compound  symmetry  method  remark  energy by which FM order is favored over the best competing order [meV per magnetic atom]
NiN2O2F4  C2/m  r2SCAN+rVV10  -  -71
MgNiFeRuO6  #146  r2SCAN meta-GGA  -  -171
CuCrF8  #63  r2SCAN+U+rVV10  the magnetic order is undecided  -71
K4Fe3GaO8  Cc  r2SCAN+U  -  -150